## monoclinic antimony pentachloride (SbCl₅) (space group P2₁/c, No. 14)
optPBE-vdW results
remark: doubtful: it includes the strain energy of another functional's geometry
formation energy per atom: -0.83 eV/atom

## AtBr2F (space group Cmc21)
DFT (LDA) results
average volume per atom: 26.8 Å³/atom

## tetragonal ordered Si₀.₃Ge₀.₇ (space group I4̄m2, No. 119), uniaxial strain ε = +2.4% along [100]
DFT (PBEsol) results
strain energy: 4.952 meV/atom
axial stress under uniaxial loading (tensile positive): 3.046 GPa

## W3VS6Te2 (space group Imm2)
HSE06+D3(BJ) results
average volume per atom: 18.0 Å³/atom

## tetragonal Pd₅CuCd₄ (space group P4/mmm, No. 123), uniaxial strain ε = +1.5% along [110]
DFT (r2SCAN) results
average volume per atom: 16.4 Å³/atom

## orthorhombic RbAu₂PSe₄ (space group I222, No. 23)
r2SCAN+SOC results
average volume per atom: 29.7 Å³/atom

## Ba2Mg4Cu2ZnCd (space group P4mm)
DFT (r2SCAN) results
remark: doubtful
density of states within about 0.4 eV of the Fermi energy: 0.584 states/eV per atom

## Zr3Ni4Ge2Si2 (space group Immm), +2% biaxial strain in the (010) plane
hybrid DFT (HSE06) results
average volume per atom: 14.8 Å³/atom

## rhombohedral SnGe₁₁Si₂ (space group R3m, No. 160), external pressure of 4 GPa
DFT (PBEsol) results
average volume per atom: 21.9 Å³/atom

## orthorhombic ordered Sn₀.₃Ge₀.₄Si₀.₃ (space group Imm2, No. 44), +0.75% isotropic strain within the (001) plane
hybrid DFT (HSE06) results
theoretical minimum direct band gap: 0.650 eV
strain energy: 1.031 meV/atom
average in-plane stress (tensile positive): 0.902 GPa

## trigonal ordered Cd₀.₆₂₅Hg₀.₃₇₅S (space group P3m1, No. 156), +1.6% isotropic strain within the (112̄0) plane
Stillinger-Weber (force field) results
strain energy: 4.878 meV/atom
average in-plane stress (tensile positive): 1.930 GPa

## CaLiGa3 (space group I-4m2), -1.5% uniaxial strain along [100]
DFT (r2SCAN) results
theoretical band gap Eg: 0.00 eV

## A15 Cr₃Ir, external pressure of 5 GPa
DFT (r2SCAN) results
density of states within about 0.2 eV of the Fermi energy: 1.398 states/eV per atom

## orthorhombic Rb₂SiSb₂ (space group Ibam, No. 72), -0.5% isotropic strain within the (010) plane
DFT (LDA) results
theoretical minimum direct band gap: 0.775 eV

## rhombohedral selenium (space group R3̄, No. 148), external pressure of 3 GPa
vdW-DF3-opt2 results
remark: doubtful
me*: 0.17 m_e

## monoclinic Sc₂FeRu₃C₂P₂ (space group Cm, No. 8), +1.6% (100) biaxial strain, out-of-plane dimension fixed
DFT (r2SCAN) results
density of states within about 0.2 eV of the Fermi energy: 0.388 states/eV per atom
strain energy: 8.913 meV/atom
average in-plane stress (tensile positive): 6.632 GPa